Calculated properties

DFT (PBEsol) run on tetragonal AgPbSeF in P4/nmm, neutral silver self-interstitial, supercell size: 32 atoms, reference: pure elements finished: formation energy E_f = 2.25 eV